r2SCAN meta-GGA predicts that GaCuTeS (Cc) has an E_onset (α = 10 μm⁻¹) of 1.844 eV, a reflectance R at λ = 589 nm of 36.89 %, a refractive index at 589 nm of 3.704, an extinction coefficient at 589 nm of 1.161, a refractive index at 193 nm of 2.003 and an extinction coefficient at 193 nm of 2.036.
GGA-PBEsol predicts that Ge3Si3N8 (P-6) has an E_onset (α = 10 μm⁻¹) of 4.683 eV, a reflectance R at λ = 589 nm of 14.90 %, a refractive index at 589 nm of 2.257, an extinction coefficient at 589 nm of 0.000, a refractive index at 193 nm of 2.769 and an extinction coefficient at 193 nm of 0.932.
MVS gives Be4SO3 (Imma) an E_onset (α = 10 μm⁻¹) of 7.243 eV, a reflectance R at λ = 589 nm of 9.504 %, a refractive index at 589 nm of 1.891, an extinction coefficient at 589 nm of 0.000, a refractive index at 193 nm of 2.257 and an extinction coefficient at 193 nm of 0.036.
GGA-PBEsol gives Hg2Ag4SiGeS8 (Pm) an E_onset (α = 10 μm⁻¹) of 2.001 eV, a reflectance R at λ = 589 nm of 28.36 %, a refractive index at 589 nm of 3.178, an extinction coefficient at 589 nm of 0.538, a refractive index at 193 nm of 2.100 and an extinction coefficient at 193 nm of 1.712.
HSE06 hybrid DFT predicts that RhAsP (P2_1/c) has an E_onset (α = 10 μm⁻¹) of 1.666 eV, a reflectance R at λ = 589 nm of 43.14 %, a refractive index at 589 nm of 4.596, an extinction coefficient at 589 nm of 1.008, a refractive index at 193 nm of 1.809 and an extinction coefficient at 193 nm of 2.559.
evGW0@PBEsol predicts that Ti3SrO7 (P2_1/m) has an E_onset (α = 10 μm⁻¹) of 5.787 eV, a reflectance R at λ = 589 nm of 12.40 %, a refractive index at 589 nm of 2.087, an extinction coefficient at 589 nm of 0.000, a refractive index at 193 nm of 3.076 and an extinction coefficient at 193 nm of 0.864.
HSE06 hybrid DFT predicts that Mg2AgGaS4 (I-42m) has an E_onset (α = 10 μm⁻¹) of 4.420 eV, a reflectance R at λ = 589 nm of 14.03 %, a refractive index at 589 nm of 2.198, an extinction coefficient at 589 nm of 0.000, a refractive index at 193 nm of 2.659 and an extinction coefficient at 193 nm of 0.915.
GGA-PBEsol predicts that NbTaGa2Sr2O10 (P-1) has an E_onset (α = 10 μm⁻¹) of 4.010 eV, a reflectance R at λ = 589 nm of 14.68 %, a refractive index at 589 nm of 2.242, an extinction coefficient at 589 nm of 0.000, a refractive index at 193 nm of 1.741 and an extinction coefficient at 193 nm of 1.066.
r2SCAN meta-GGA predicts that ScBiGa4Al2N8 (Pm) has an E_onset (α = 10 μm⁻¹) of 2.027 eV, a reflectance R at λ = 589 nm of 26.02 %, a refractive index at 589 nm of 2.940, an extinction coefficient at 589 nm of 0.610, a refractive index at 193 nm of 2.318 and an extinction coefficient at 193 nm of 1.879.
HSE06 hybrid DFT gives Ni4CaSrF12 (C2/m) an E_onset (α = 10 μm⁻¹) of 9.285 eV, a reflectance R at λ = 589 nm of 3.099 %, a refractive index at 589 nm of 1.427, an extinction coefficient at 589 nm of 0.000, a refractive index at 193 nm of 1.541 and an extinction coefficient at 193 nm of 0.017.
r2SCAN meta-GGA gives ZnMg4SSe4 (P1) an E_onset (α = 10 μm⁻¹) of 4.339 eV, a reflectance R at λ = 589 nm of 15.15 %, a refractive index at 589 nm of 2.275, an extinction coefficient at 589 nm of 0.000, a refractive index at 193 nm of 2.235 and an extinction coefficient at 193 nm of 1.845.
HSE06 hybrid DFT predicts that Pb3SnSe2Te2 (Imm2) has an E_onset (α = 10 μm⁻¹) of 1.375 eV, a reflectance R at λ = 589 nm of 57.05 %, a refractive index at 589 nm of 5.964, an extinction coefficient at 589 nm of 2.655, a refractive index at 193 nm of 1.076 and an extinction coefficient at 193 nm of 1.337.
r2SCAN meta-GGA predicts that an As dopant on a Ta site in perovskite potassium tantalate (doped with 12.5% arsenic) has an E_onset (α = 10 μm⁻¹) of 3.541 eV, a reflectance R at λ = 589 nm of 15.88 %, a refractive index at 589 nm of 2.325, an extinction coefficient at 589 nm of 0.000, a refractive index at 193 nm of 1.700 and an extinction coefficient at 193 nm of 1.220.
r2SCAN meta-GGA predicts that barium molybdate (BaMoO4) (C2/c) has an E_onset (α = 10 μm⁻¹) of 4.665 eV, a reflectance R at λ = 589 nm of 12.41 %, a refractive index at 589 nm of 2.088, an extinction coefficient at 589 nm of 0.000, a refractive index at 193 nm of 2.109 and an extinction coefficient at 193 nm of 0.366.
GGA-PBEsol gives Ga2Cu2TeS3 (C2) an E_onset (α = 10 μm⁻¹) of 1.768 eV, a reflectance R at λ = 589 nm of 35.11 %, a refractive index at 589 nm of 3.573, an extinction coefficient at 589 nm of 1.054, a refractive index at 193 nm of 2.011 and an extinction coefficient at 193 nm of 2.254.
HSE06 hybrid DFT gives KRbCa2As2 (P4mm) an E_onset (α = 10 μm⁻¹) of 2.859 eV, a reflectance R at λ = 589 nm of 20.65 %, a refractive index at 589 nm of 2.666, an extinction coefficient at 589 nm of 0.003, a refractive index at 193 nm of 1.080 and an extinction coefficient at 193 nm of 1.367.